According to r2SCAN on HSE06 geometries, the La_Hf-Lu_Hf associate in monoclinic HfO2 in P21/c, monoclinic (charge -1, spin 1/2, about C1 symmetry, nucleus: Hf with 7 O at 2.03 to 2.30 Å, 3.97 Å from the atom with the most spin) (remark: this charge is never the stable one; the isotropic part lacks core polarization) has an isotropic hyperfine coupling constant of ¹⁷⁷Hf of 4.24 MHz and a dipolar ¹⁷⁷Hf hyperfine coupling constant T (A∥ = a_iso + 2T) of 3.12 MHz.